According to DFT-r2SCAN, an As substitutional on Sn (As_{Sn}) in cubic Ba2SnBiO6 in Fm-3m, cubic (site fraction 1/4) (remark: doubtful) has a ΔE_sub of 1.10 eV.
According to DFT-PBEsol, the (110) surface of ZnPo in F-43m (20.0 Å film) has an IP of 4.64 eV.
At the DFT-PBEsol level, tetragonal Rh5Cu(110) surface in P4/mmm, tetragonal (7.6 Å thick film) shows a near-Fermi-level density of states (DOS, window half-width ≈ 0.2 eV) of 1.760 states/eV per atom.
According to DFT-HSE06, a neutral vacancy on the In sublattice (V_{In}) in orthorhombic SrCa2In2Ge in Cmcm, orthorhombic (periodic cell with 36 atoms) has a near-Fermi-level density of states (DOS, window half-width ≈ 0.4 eV) of 0.369 states/eV per atom.
At the WC level, hexagonal Nb2W5C2N5 in P-6m2, hexagonal shows a near-Fermi-level density of states (DOS, window half-width ≈ 0.4 eV) of 0.344 states/eV per atom.
According to DFT-r2SCAN, monoclinic CuInSTe(010) surface in Cc, monoclinic (8.2 Å thick film) has a calculated smallest direct gap of 1.087 eV.
According to PET-OMat-S (machine-learned potential), CaRuIrSi2 in I-4m2 (remark: without LO-TO splitting) has a highest optical phonon frequency at Γ of 392 1/cm.
At the AM05 level, a neutral B interstitial defect (B_{i}) in orthorhombic Zr3IrN in Cmcm, orthorhombic (periodic cell with 30 atoms) shows a near-Fermi-level density of states (DOS, window half-width ≈ 0.4 eV) of 0.621 states/eV per atom.
According to PBEsol0, a neutral H interstitial defect (H_{i}) in rhombohedral Sr4HfO6 in R-3c, rhombohedral (periodic cell with 44 atoms) (remark: doubtful) has a M_tot per cell of 0.500 Bohr magnetons and a maximum local spin moment of 0.024 Bohr magnetons.
According to DFT-r2SCAN, the (111) surface of NbRh3 in Pm-3m (4.4 Å film) has a workfunction of 4.82 eV.
According to mBEEF, the (010) surface of K2CdSbH in P21/m (9.6 Å film) has an IP of 3.60 eV.
According to TM, orthorhombic TaFeGe(010) surface in Pnma, orthorhombic (7.6 Å thick film) has a near-Fermi-level density of states (DOS, window half-width ≈ 0.2 eV) of 0.696 states/eV per atom, a spin polarisation near the Fermi level of -0.76 % and a maximum local spin moment of 2.313 Bohr magnetons.